DFT results

Calculations on the initial uptake of tricarbonyl(trimethylenemethane)ruthenium after the inhibitor pyrrole (100 Pa; a layer with a one-molecule gap in each cell wherever it stays) on clean TiN(100) versus NH2/NH-terminated amorphous Si3N4 (4.3 and 4.3 nm⁻², respectively) (precursor at 10 Pa) with transition-state theory on r²SCAN+rVV10 (no better than guessing on published processes) (remark: this method missed its lab check on sticking probabilities; first steps on ideal surfaces, not a film's selectivity; one patch of a glass that a learned potential made; the limits are for a further step that takes 1 s or no time; the slab has a lower form; this approach missed its lab check on selectivity; uptake on Si3N4 is rough; uptake on TiN(100) is rough) yield a lower-bound log₁₀ uptake-rate ratio, TiN(100)/Si3N4, at 150 °C of -1.1, a lower-bound log₁₀ uptake-rate ratio, TiN(100)/Si3N4, at 250 °C of -0.9, a lower-bound log₁₀ uptake-rate ratio, TiN(100)/Si3N4, at 350 °C of -0.8, an upper limit of the base-10 logarithm of the uptake rate on TiN(100) relative to Si3N4 at 150 °C of 13.8, an upper limit of the base-10 logarithm of the uptake rate on TiN(100) relative to Si3N4 at 250 °C of 8.7 and an upper limit of the base-10 logarithm of the uptake rate on TiN(100) relative to Si3N4 at 350 °C of 7.3.

Calculations on gaseous BMeI2 (name: diiodo(methyl)borane) with B2GP-PLYP-D3(BJ)//ωB97X-D3(BJ) (remark: not checked against measurements) yield an adiabatic ionization energy (rearranged cation) of 9.01 eV, a vertical electron affinity EA_v of 0.22 eV, an electron affinity (adiabatic) of 0.71 eV and an anion vertical detachment energy of 1.55 eV.